Computed values

## hafnon (hafnium silicate), B–vacancy defect pair (B_Si–V_O), charge 0, spin 1/2, about Cs symmetry, nucleus: Hf with 8 O at 2.12 to 2.29 Å, 6.58 Å from the atom with the most spin
HSE06 hybrid DFT results
remark: hardly checked against measurements for such a metal; the orbital term is left out, and may be large; the isotropic part lacks core polarization
¹⁷⁷Hf A-tensor eigenvalue of smallest magnitude: 16.9 MHz
¹⁷⁷Hf A-tensor eigenvalue of intermediate magnitude: 17.3 MHz
¹⁷⁷Hf HFC principal value Aii (greatest in magnitude): 18.9 MHz

## ordered Hf₀.₅Zr₀.₅O₂ (space group No. 7), Y–vacancy defect pair (Y_Zr–V_O), polar orthorhombic phase, Hf and Zr in alternate (001) planes, charge 0, spin 1/2, on the O site with 1 Hf and 2 Zr at a mean 2.11 Å, about C1 symmetry, nucleus: Hf with 6 O at 2.03 to 2.20 Å, with the most spin
HSE06 hybrid DFT results
remark: the isotropic part lacks core polarization
¹⁷⁷Hf A-tensor eigenvalue of smallest magnitude: 123 MHz
¹⁷⁷Hf A-tensor eigenvalue of intermediate magnitude: 124 MHz
¹⁷⁷Hf HFC principal value Aii (greatest in magnitude): 154 MHz